First-principles data

With PET-OMAD-S (machine-learned potential), we obtain for CaCu5-type YCu5 (space group No. 191) (remark: without LO-TO splitting) a highest Γ-point phonon frequency of 271 cm⁻¹.
With PET-OMAD-S (machine-learned potential), we obtain for rhombohedral BaHgO2 (space group No. 166) (remark: without LO-TO splitting) a highest Γ-point phonon frequency of 635 cm⁻¹.
With SevenNet-0 (machine-learned potential), we obtain for tetragonal Hf2Pd (space group No. 139) ((001) in-plane biaxial strain of +0.5%) a lowest zone-center optical phonon frequency (negative if imaginary) of 80.66 cm⁻¹.
With SevenNet-l3i5 (machine-learned potential), we obtain for cubic antiperovskite Ca3SnN a volume per atom of 23.6 Å^3/atom.
Calculations on rock-salt TiC (space group Fm-3m) (-1.5% uniaxial strain along [111]) with GFN1-xTB (tight binding) yield a total energy per atom referenced to zero strain of 2.443 meV atom⁻¹ and a longitudinal stress in uniaxial tension (+) or compression (−) of -5.358 GPa.
With LDA, we obtain for tetragonal LuRu2Si2 (space group No. 139) an electronic density of states near the Fermi level (within about 0.2 eV) of 0.503 states/eV per atom.
Calculations on AlP (space group F-43m) (on the lattice of AlAs) with PBEsol yield a mean NN distance of 2.459 Å and an average distance from the P site to its 4 nearest neighbors of 2.459 Å.
Calculations on CdCl2-type cadmium bromide with LDA (remark: doubtful) yield a hole conductivity effective mass (directional harmonic mean) of 1.032 m_e.
With PBEsol, we obtain for α-alane (AlH3) (remark: doubtful) a ν (Hill average) of 0.060.
As measured, unstrained SrC2 (I4/mmm) has a density of 3.19 g/cm³ (pycnometry). As measured, unstrained SrC2 (tetragonal, I4/mmm) has a = 4.11, c = 6.68 Å. Calculations on CaC2-type strontium carbide (uniaxial [110] strain of -2%) with r2SCAN yield a unit-cell edge length a of 4.071 Å, a c-axis lattice parameter of 6.822 Å, a crystal density of 3.280 g/cm3, a mean NN distance of 1.764 Å, a shortest Sr–neighbor distance in the first coordination shell of 2.784 Å and a longest Sr bond length in the first coordination shell of 2.980 Å.
Calculations on cubic LaIn (space group No. 221) (using the YIn cell parameters) with PET-OMAD-S (machine-learned potential) yield an elastic stiffness constant C11 of 70.63 GPa, an elastic stiffness constant C12 of 101.7 GPa and an elastic stiffness constant C44 of 50.92 GPa.
With GLLB-SC, we obtain for tetragonal GaAlN2 (space group No. 123) (20 GPa) a computed band gap Eg of 3.21 eV.